First-principles data

compound; symmetry; case; theory; result
IrMgRuTa; F-43m; -; r2SCAN+D3(BJ); calculated E_LUMO − E_HOMO 0.041 eV
CN4Ti8; R-3m; neutral interstitial argon atom, 26-atom cell; hybrid DFT (HSE06); N(E) within ~0.4 eV of E_F 0.404 states/eV per atom